Hf31RuO64 (P1) was studied in r2SCAN (remark: the magnetic order is undecided), where its magnetic moment equals 0.02 Bohr magnetons per atom.